Simulation summary

Within hybrid DFT (HSE06), V_In near the interface of Al2O3 with cation-terminated In0.5Ga0.5As(001) (3.3 Å into the In0.5Ga0.5As from interface 2, the lower cation-terminated (001) face of In0.5Ga0.5As against Al2O3, at a site bonded to 4 As) (remark: one site in one model; one charge is only metastable; the defect moves or rebonds away from this site; this method missed its lab check; includes rebonding) is found to have a vertical trap level above EV of In0.5Ga0.5As, charge state +2 → +1 of 0.06 eV, a reorganization energy in the final charge state, q = +2 → +1 of 0.47 eV and a mass-weighted atomic displacement on charge capture or emission, ΔQ (+2/+1) of 35.5 amu^½ Å.